Calculated properties

crystal  space group  theory  density [g cm⁻³]  energy relative to competing phases [meV/atom]  cohesive energy [eV per atom]
monoclinic PbNbO3F  #14  r²SCAN+rVV10  7.28  19  5.84